monoclinic-phase (001) HfO2 on top of a-SiO2, Hf atom (bonded to 5 O at 2.07 to 2.31 Å and 1 Hf at 3.16 Å; 1.8 Å from the defect's centre; 1.6 Å into the monoclinic HfO2 from the interface) at an O vacancy (charge -1; spin moment 1 μB; 0.8 Å into the monoclinic HfO2 from the interface) in a stack | PBEsol ΔSCF on HSE06 geometries (remark: atoms' shifts narrowly missed their lab check; one small model of the interface; the frozen core made Hf's shifts 21% too large in test molecules) | initial-state part of the Hf 4f shift (relative to the mean line inside the monoclinic HfO2 without the defect): -0.95 eV | final-state (screening) part of the Hf 4f shift (relative to the mean line inside the monoclinic HfO2 without the defect): -0.50 eV